Crystal & Space group & Method & Result & measured \\
\hline
tantalum diboride & P6$_{3}$/mmc & PBE & density 11.41 g/cm³; cohesive energy 7.55 eV/atom; states at Fermi level 0.07 per eV per atom & TaB2 (AlB2 type, P6/mmm): density 12.6 g/cm³ (X-ray density); TaB2 (P6/mmm): cohesive energy 502.9 kcal/mol (derived from the formation enthalpy) \\
rosiaite-type NiSb2O6 & P-31m & r²SCAN & energy of formation -1.41 eV/atom & - \\